crystal  space group  system  method  remark  specific surface energy [J/m^2]
CoTe2  Pa-3  (110) surface, 4.4 Å film  r²SCAN  doubtful: it includes the strain energy of another functional's geometry  0.58
NiAl6  R-3m  (11-20) surface, 5.6 Å film  DFT-LDA  doubtful: it includes the strain energy of another functional's geometry  1.30